Simulation summary

When chlorotrimethylsilane adsorbed on a-SiO2 slab with 4.1 surface OH per nm² (1.45 nm² periodic slab, gas held at 10 Pa) is calculated with transition-state theory on ωB97M-V//r²SCAN+rVV10 (remark: not checked against measurements; one patch of a glass that a learned potential made; the slab has a lower form), the log10 of the equilibrium fractional coverage by the intact molecule, ignoring reactions (250 °C) is -4.6.